Simulation summary

Calculations on H interstitial in 4:1:1 (In:Ga:Zn) amorphous In-Ga-Zn oxide (Fermi level at the conduction band edge, relative to ½H2) with r²SCAN (remark: a learned potential made the glass; the activation energy is too high, to judge by measurements) yield a SD over samples of E_f,min + Em,LR, q = +1 of 0.09 eV.